At the r2SCAN level, the 10 non-hydroxyl O atoms (those within 4 Å of the defect) at interstitial H (charge -1; as a hydroxyl; nearest metals Ga at 2.6 Å, In at 2.7 Å, In at 2.7 Å, In at 2.9 Å and Zn at 3.0 Å) in amorphous InGaZnO4 of low density (5.24 g/cm³) (remark: not checked against measurements; a learned potential made the glass; metals trap two of the electrons, and in HSE06 such forms are almost never as stable as charge +1; includes a lasting rearrangement of the glass; without the cell's charged background, about 0.2 eV higher per unit of positive charge) shows a mean initial-state O 1s binding-energy shift (relative to the same atoms without the defect) of -0.06 eV.